Calculated properties

PW6B95-D3(BJ) on a saddle from the learned potential OrbMol-v2 run on gas-phase abstraction Ni(EtCp)2 + OH → Ni(cyclo[C(CH2CH2)CHCHCHCH])(EtCp) + H2O (remark: not checked against measurements; DFT didn't confirm this saddle) finished: ΔE_el(TS) vs. isolated reactants for the S = 1/2 path = 31.2 kJ/mol
PBE0-D3(BJ) on a saddle from the learned potential OrbMol-v2 run on the gas-phase ligand exchange Ir(Me-amd)(CO)2 + AlH3 → IrH(CO)2 + AlH2(Me-amd), Me-amd: N,N'-dimethylacetamidinate (remark: not checked against measurements; DFT didn't confirm this saddle) finished: transition-state energy without ZPE or thermal corrections vs. the free reactants (singlet route, step 2 of 2) = -222.8 kJ/mol
r2SCAN-D4 on a saddle from the learned potential OrbMol-v2 run on the gas-phase protolysis Cu(hfac)(cod) + HCl → Cu(cod)Cl + Hhfac, Hhfac: hexafluoroacetylacetone (enol), cod: 1,5-cyclooctadiene, hfac: hexafluoroacetylacetonate (remark: not checked against measurements; DFT didn't confirm this saddle) finished: singlet TS electronic energy with respect to the isolated reactants = 7.1 kJ/mol
r2SCAN-D4 on a saddle from the learned potential OrbMol-v2 run on gas-phase silylation TaCp(CO)4 + SiH4 → Ta(SiH3)(CO)4 + CpH (remark: not checked against measurements; DFT didn't confirm this saddle) finished: singlet TS electronic energy with respect to the isolated reactants = 340.8 kJ/mol